{"compound": "CoTi₂", "space_group": "I4/mcm, #140", "method": "GGA-PBEsol", "formation energy [eV/atom]": -0.29}
{"compound": "GaO₃Pb", "space_group": "P3̄1m, #162", "method": "MACE-MPA-0 (machine-learned potential)", "volume [Å³/atom]": 17.4}